When CaTiO3 [R3c] is calculated with r2SCAN meta-GGA, the decomposition energy (negative if stable) is 10 meV atom⁻¹.

We ran r2SCAN meta-GGA on LiNiSb [P-43m, #215] and found that its decomposition energy (negative if stable) is 38 meV atom⁻¹ and its density of states at the Fermi energy is 0.52 per eV per atom.

We ran r²SCAN+rVV10 on LiPO3 [Cc, #9] and found that its decomposition energy (negative if stable) is 27 meV atom⁻¹.

We ran r2SCAN meta-GGA on AcH3 [P6_3/m, #176] and found that its decomposition energy (negative if stable) is 111 meV atom⁻¹.

When OsSbP [Pmn21] is calculated with r²SCAN+rVV10, the decomposition energy (negative if stable) is 51 meV atom⁻¹.

When RbAuZn2 [R-3m, #166] is calculated with r2SCAN meta-GGA, the decomposition energy (negative if stable) is -23 meV atom⁻¹ and the density of states at the Fermi energy is 0.31 per eV per atom.

We ran r²SCAN+rVV10 on Tl2TiO3 [Pnma, #62] and found that its decomposition energy (negative if stable) is 16 meV atom⁻¹.

We ran r2SCAN meta-GGA on Li2TiSiO5 [Pmn2_1, #31] and found that its decomposition energy (negative if stable) is -16 meV atom⁻¹.

We ran r²SCAN+rVV10 on BaZn2 [P6/mmm, #191] and found that its decomposition energy (negative if stable) is 39 meV atom⁻¹ and its density of states at the Fermi energy is 0.67 per eV per atom.

When PbNb2CCl2 [P-3m1] is calculated with r²SCAN+rVV10, the decomposition energy (negative if stable) is 44 meV atom⁻¹ and the density of states at the Fermi energy is 0.46 per eV per atom.

We ran r²SCAN+rVV10 on KBr2Cl [C2/m, #12] and found that its decomposition energy (negative if stable) is 27 meV atom⁻¹.

We ran r²SCAN+rVV10 on Ba2PdTe [R-3m, #166] and found that its decomposition energy (negative if stable) is 131 meV atom⁻¹.

We ran r2SCAN meta-GGA on Rh3InSnSe2 [R-3m, #166] and found that its decomposition energy (negative if stable) is -2 meV atom⁻¹ and its crystal binding energy relative to isolated atoms is 4.39 eV atom⁻¹.

We ran r2SCAN meta-GGA on NaVB4 [P6/mmm, #191] and found that its decomposition energy (negative if stable) is 44 meV atom⁻¹ and its density of states at the Fermi energy is 0.10 per eV per atom.

When InTiTaO6 [P4_2nm, #102] is calculated with r2SCAN meta-GGA, the decomposition energy (negative if stable) is 44 meV atom⁻¹.

We ran r2SCAN meta-GGA on Th2Al2C3 [C2/m, #12] and found that its decomposition energy (negative if stable) is 9 meV atom⁻¹ and its density of states at the Fermi energy is 0.16 per eV per atom.

We ran r²SCAN+rVV10 on OsPdAs4 [Fdd2] and found that its decomposition energy (negative if stable) is 24 meV atom⁻¹.

When CsGeF3 [R3m, #160] is calculated with r²SCAN+rVV10, the decomposition energy (negative if stable) is 103 meV atom⁻¹.

We ran r2SCAN meta-GGA on WP [P6_3/mmc, #194] and found that its decomposition energy (negative if stable) is 80 meV atom⁻¹ and its density of states at the Fermi energy is 0.35 per eV per atom.

When MoBeGe [Cmcm, #63] is calculated with r2SCAN meta-GGA, the decomposition energy (negative if stable) is 51 meV atom⁻¹ and the density of states at the Fermi energy is 0.23 per eV per atom.

When AuSb7Te [P3m1, #156] is calculated with r2SCAN meta-GGA, the decomposition energy (negative if stable) is 43 meV atom⁻¹ and the density of states at the Fermi energy is 0.40 per eV per atom.

We ran r2SCAN meta-GGA on La3NiN3 [P4/mmm, #123] and found that its decomposition energy (negative if stable) is 7 meV atom⁻¹ and its density of states at the Fermi energy is 0.27 per eV per atom.

We ran r2SCAN meta-GGA on Mo5Re3 [P-4m2, #115] and found that its decomposition energy (negative if stable) is 23 meV atom⁻¹.

We ran r²SCAN+rVV10 on ZrOSe [Pnma, #62] and found that its decomposition energy (negative if stable) is 37 meV atom⁻¹.

We ran rev-vdW-DF2 on BeHfF6 [P1, #1] and found that its decomposition energy (negative if stable) is 56 meV atom⁻¹.

We ran r2SCAN meta-GGA on CsNi3HgS2 [R-3m] and found that its decomposition energy (negative if stable) is 45 meV atom⁻¹ and its density of states at the Fermi energy is 0.43 per eV per atom.

When CsAu [Pnma] is calculated with r²SCAN+rVV10, the decomposition energy (negative if stable) is -26 meV atom⁻¹.

When NaAlS2 [R-3m] is calculated with r2SCAN meta-GGA, the decomposition energy (negative if stable) is 41 meV atom⁻¹.

We ran r²SCAN+rVV10 on La3P2I [Immm, #71] and found that its decomposition energy (negative if stable) is 55 meV atom⁻¹ and its density of states at the Fermi energy is 0.44 per eV per atom.

We ran r²SCAN+rVV10 on CeCl2F6 [C2, #5] and found that its decomposition energy (negative if stable) is 108 meV atom⁻¹.

When ThOTe [P4/nmm, #129] is calculated with rev-vdW-DF2, the decomposition energy (negative if stable) is -98 meV atom⁻¹.

When TlInSe2 [R3m] is calculated with r²SCAN+rVV10, the decomposition energy (negative if stable) is 17 meV atom⁻¹.